{"formula": "Ir₆GaSn₂B₃", "sg": "P-62m", "xc": "r²SCAN", "atomic volume [Å^3/atom]": 14.7}